Calculated properties

- Cr/1T-TiS₂ monolayer with one upper-face S monovacancy (one Cr atom, no substrate): rev-vdW-DF2 on r2SCAN+rVV10 geometries (remark: the same calculation in r2SCAN+rVV10 missed its lab check) saddle-point energy for passing through, measured from the free-atom limit -1.65 eV, energy relative to an adatom on the pristine sheet at the transition state for passing through 1.82 eV
- Pt₂Al₃ (P3̄m1), 0.2 at.% excess Pt: RPBE + transition-state theory with r2SCAN vibrations (remark: the same calculation in r2SCAN missed its lab check on diffusion in compounds; a lower path may exist) local Arrhenius slope −kB ∂ln D/∂(1/T) at 300 °C for net-transport, non-tracer D of Pt within the basal plane 1.83 eV, base-10 logarithm of the in-plane (basal) diffusion coefficient of Pt for net transport rather than tracer motion, in cm²/s, at 100 °C -28.5, base-10 logarithm of the in-plane (basal) diffusion coefficient of Pt for net transport rather than tracer motion, in cm²/s, at 300 °C -20.6, base-10 logarithm of the in-plane (basal) diffusion coefficient of Pt for net transport rather than tracer motion, in cm²/s, at 400 °C -18.1
- reaction SiH3OCH(CH2N(CH3)2)(CH3)* → SiH2OCH(CH2N(CH3)2)(CH3)* + H* on Ni/Si-terminated NiSi(010) (axes b < a < c): optB88-vdW//rev-vdW-DF2 (remark: the same calculation in rev-vdW-DF2 missed its lab check; it probably has a faster way to split) activation barrier relative to the adsorbed reactant 0.04 eV, TS energy vs. gas-phase reactant -1.47 eV
- gaseous Ni(OAc)⁻, triplet, anion of: (acetato)nickel: PBE0-D3(BJ)//ωB97X-D3(BJ) (remark: the singlet is spin-contaminated, so the true gap is probably about twice this; a ground state's spin is unsure) singlet energy relative to the triplet (without ZPE) 0.12 eV